Task: estimate the ωB97X-D3(BJ) result for the RuHCl₃ + SiH₄ → RuH₂Cl₂ + SiH₃Cl TS (ligand exchange, gas phase) (on the singlet potential energy surface) (remark: spin-contaminated).
Answer: absolute value of the total spin population summed over the first reactant's atoms 0.01